Simulation summary

antiperovskite Sc3InN was studied in GGA-PBE, where its total magnetic moment per atom equals 0.00 Bohr magnetons per atom.
The (0001) face of Li3LaSb2 (P-3m1) was studied in r²SCAN, where its γ_surf equals 0.49 J m⁻².